Calculated properties

ordered Mg₀.₄Zn₀.₆O in Imm2, under biaxial strain of -0.75% in the (001) plane by PET-OMAD-S (machine-learned potential) -> energy difference ΔE with respect to the unstrained lattice 0.451 meV per atom, mean in-plane stress σ_∥ (positive = tensile) -0.815 GPa
Mn₂PBr in R3m by r2SCAN meta-GGA (remark: not the ground state) -> average DOS within approximately ±0.2 eV of the Fermi level 0.554 states/eV per atom, Fermi-surface average of v_F 1.732 10⁵ m/s, spin polarization near the Fermi level -71.59 %, largest local spin magnetic moment μ_spin 4.397 μB
ScTaB4 in Pmmm by DFT (PBE) -> average DOS within approximately ±0.2 eV of the Fermi level 0.112 states/eV per atom
InGa2Al2As5 in I-4m2, +3% biaxial strain in the (001) plane, other dimensions held by r2SCAN+D3(BJ) -> average electron effective mass 0.06 mₑ
InYAs₂N₄ in Pmm2, keeping the InYAl₂N₄ lattice by AM05 (remark: doubtful) -> average DOS within approximately ±0.2 eV of the Fermi level 0.164 states/eV per atom
GaAl₂P₃ in C222, under biaxial strain of -3% in the (010) plane by PET-MAD-S 1.6+D3(BJ) (machine-learned potential) -> atomic volume 19 Å^3/atom
Cu₂HgSiSe₄ in I-4 by DFT (PBEsol) (remark: doubtful: it includes the strain energy of another functional's geometry) -> heat of formation -0.3 eV atom⁻¹
VFe2Co in P4/mmm, +1.5% uniaxial strain along [100], other dimensions held by rev-vdW-DF2 (remark: doubtful) -> average DOS within approximately ±0.2 eV of the Fermi level 1.054 states/eV per atom, Fermi-surface average of v_F 2.142 10⁵ m/s, spin polarization near the Fermi level -67.41 %, largest local spin magnetic moment μ_spin 1.761 μB
Sr₂ZrRuO₆ in Pmm2 by MACE-MPA-0 (machine-learned potential) -> heat of formation -2.6 eV atom⁻¹
hafnium(IV) sulfide in Fd-3m by DFT (PBEsol) -> mass per unit volume 6.091 g/cm³, mean nearest-neighbour (NN) spacing 2.528 angstrom, a-axis lattice constant 10.19 angstrom, mean distance d_avg of the 6 nearest atoms from the Hf site 2.528 angstrom; vs experimental value: HfS2 (hexagonal, P-3m1): density = 6.03 g/cm³ (theoretical density)
InGaAl₂O₆ in Cm by GLLB-SC (remark: doubtful) -> orientationally averaged effective hole mass (harmonic average) 1.481 mₑ
LiErSe₂ in R-3m by HSEsol -> magnetization M 0.8 Bohr magnetons per atom